* gas-phase addition reaction of OsO4 with CH4 giving OsO2(CH3O)(OH): transition-state theory with Eckart tunneling on r2SCAN-D4//ωB97X-D3(BJ) (remark: not checked against measurements; may be far slower at low pressure) log10 of the rate constant in cm³ molecule⁻¹ s⁻¹ (100 °C, high-pressure limit) -35.3, log10 of the rate constant in cm³ molecule⁻¹ s⁻¹ (200 °C, high-pressure limit) -30.5, log10 of the rate constant in cm³ molecule⁻¹ s⁻¹ (300 °C, high-pressure limit) -27.3, log10 of the rate constant in cm³ molecule⁻¹ s⁻¹ (400 °C, high-pressure limit) -25.0